Calculated properties

At the DFT (PBEsol) level, AuBiSe$_2$ in R$\bar{3}$m shows an energy of formation of -0.13 eV per atom. At the DFT (PBE) level, GeSiO$_4$ in P321 (remark: doubtful: it includes the strain energy of another functional's geometry) shows an energy of formation of -2.08 eV per atom.